{"formula": "AgFr₂SbCl₆", "sg": "Fm-3m", "xc": "r2SCAN+rVV10", "highest Cl NQR frequency [MHz]": 13.2}
{"formula": "Cs2KUCl6", "sg": "Fm-3m", "xc": "r2SCAN+U", "highest Cl NQR frequency [MHz]": 1.42}